Computed values

We ran r2SCAN on V2OH2F2 [C2/c] (remark: doubtful) and found that its electron effective mass m* is 4.46 m₀.
When PbMnBr₄ [P2/m, no. 10] is calculated with r2SCAN+D3(BJ) (remark: doubtful), the electron effective mass m* is 1.88 m₀.
When a freestanding sheet of Ga₂TeSe [P6₃mc, no. 186] (N = 2 layers) is calculated with r2SCAN+D3(BJ) (remark: doubtful), the electron effective mass m* is 0.16 m₀.
We ran HISS on a freestanding sheet of dibismuth tritelluride [R3m, no. 160] (1L) and found that its electron effective mass m* is 0.10 m₀.
When LiLaAg₂P₂ [P3̄m1, no. 164] is calculated with mTASK, the electron effective mass m* is 0.23 m₀.
We ran PBEsol on Rb3AsS4 [I-43m] and found that its electron effective mass m* is 0.80 m₀.
We ran r2SCAN+D3(BJ) on AlSF [P3m1, no. 156] (remark: doubtful) and found that its electron effective mass m* is 0.46 m₀.
We ran HISS on Rb₃NbS₂Te₂ [Fmm2, no. 42] and found that its electron effective mass m* is 1.00 m₀.
We ran r2SCAN on AgIn₂SbTe₂ [Cmc2₁, no. 36] (remark: doubtful: the gap is so narrow that the bands may be inverted) and found that its electron effective mass m* is 0.08 m₀.
We ran rev-vdW-DF2 on RhAsP [P2₁/c, no. 14] (remark: doubtful) and found that its electron effective mass m* is 1.88 m₀.
We ran r2SCAN+D3(BJ) on YHBrI [P-3m1] (remark: doubtful: differences from other cells or methods may come from unequal k-meshes, smearings or other settings) and found that its electron effective mass m* is 0.95 m₀.
When SnGeS₂Se₂ [P1, no. 1] is calculated with HSE06+D3, the electron effective mass m* is 0.40 m₀.
When MgZnNa₄Si₂Se₈ [Amm2, no. 38] is calculated with r2SCAN, the electron effective mass m* is 0.24 m₀.
We ran HISS on a freestanding sheet of HfZrTi₂S₈ [C2/m, no. 12] (1L) (remark: doubtful) and found that its electron effective mass m* is 0.48 m₀.
We ran HSE06 on SrAlGaS₄ [I222, no. 23] (remark: doubtful) and found that its electron effective mass m* is 0.45 m₀.
We ran WC on Cd₂SiGeP₃As [P1, no. 1] and found that its electron effective mass m* is 0.09 m₀.
When Si2Ge3C3 [Cm] is calculated with PBEsol, the electron effective mass m* is 0.37 m₀.
When zirconium trisulphide [P2₁/m, no. 11] is calculated with HSE06+D3(BJ) (remark: doubtful), the electron effective mass m* is 0.76 m₀.
When a sheet of Ga4SeS3 [C2/m] (1 layer) is calculated with r2SCAN+D3(BJ)-ATM, the electron effective mass m* is 0.24 m₀.
When NaIrS₂ [P3̄m1, no. 164] is calculated with SCAN, the electron effective mass m* is 0.40 m₀.
When Cs₂K₂CdAs₂ [R3̄m, no. 166] is calculated with WC, the electron effective mass m* is 0.29 m₀.
We ran PBEsol+D3 on a freestanding sheet of Bi₂Sb₂Te₃Se₃ and found that its electron effective mass m* is 0.11 m₀.
We ran r2SCAN on Rb4BeP2 [R-3m] and found that its electron effective mass m* is 0.32 m₀.
We ran LDA on rubidium niobate [R3m, no. 160] and found that its electron effective mass m* is 1.33 m₀.